DFT results

ordered Ta0.5Nb0.5C in C2/m / DFT (PBEsol) / electronic density of states near the Fermi level (within about 0.4 eV): 0.329 states/eV per atom
AgAl3TaTi in Amm2, neutral Al vacancy (site 2 of 3), 36-atom supercell / DFT (PBE) / electronic density of states near the Fermi level (within about 0.4 eV): 0.548 states/eV per atom
L12 Au3Pt in Pm-3m / r2SCAN meta-GGA / electronic density of states near the Fermi level (within about 0.4 eV): 0.410 states/eV per atom / mixing enthalpy (reference states: Pt and Au, both in space group Fm-3m): 30.37 meV atom⁻¹
Hf3InN4 in Pm-3m, neutral Hf vacancy, 32-atom supercell / DFT (PBE) / electronic density of states near the Fermi level (within about 0.4 eV): 0.190 states/eV per atom
NaSbZn in P4/nmm / DFT (PBE) (remark: doubtful) / electronic density of states near the Fermi level (within about 0.4 eV): 0.091 states/eV per atom
C3Ta2V in I4/mmm, neutral Ta vacancy, 30-atom supercell / LAK / electronic density of states near the Fermi level (within about 0.4 eV): 0.347 states/eV per atom
ordered Hf2ZrAl0.5Ga0.5 in Pmm2 / DFT (PBE) / electronic density of states near the Fermi level (within about 0.4 eV): 0.944 states/eV per atom
BaZn2P2 in I4/mmm, Se substituting for P, 1 in 10 / r2SCAN+D3(BJ) / electronic density of states near the Fermi level (within about 0.4 eV): 0.133 states/eV per atom